Simulation summary

| Compound | Space group | Case | Method | Voronoi spin population of the atom [electrons] |
|---|---|---|---|---|
| alpha-Al2O3 | R-3c | Pt on Al's site, charge 0, spin 1/2, about C1 symmetry, nucleus: O with 4 Al at 1.82 to 2.01 Å, 4.26 Å from the atom with the most spin | r²SCAN on HSE06 geometries | 0.008 |